Simulation summary

Compound	Space group	Method	Result
C10H8CdClN3S	P-1	r²SCAN+rVV10	shortest N–H distance 1.02 Å; shortest C–H distance 1.08 Å; shortest C–N distance 1.17 Å; nearest-neighbour C–C distance 1.37 Å; shortest C–S distance 1.64 Å; shortest Cd–N distance 2.29 Å
AuPbLiS2	P2/c	DFT (r2SCAN)	hole effective mass along a direction 10° from [10−1] 0.33 m₀; mh* (∥ b) 0.76 m₀; hole effective mass along a direction 7° from [101] 0.87 m₀
Sn3PbSe4	Cmmm	r²SCAN+rVV10	average Bader volume of Pb 25.3 Å^3; average Bader volume of Sn 23.7 Å^3; average Bader volume of Se 30.6 Å^3
GaAuY	Pnma	DFT (r2SCAN)	Bader partial charge averaged over Y sites 1.76 e; Bader partial charge averaged over Au sites -1.62 e; Bader partial charge averaged over Ga sites -0.14 e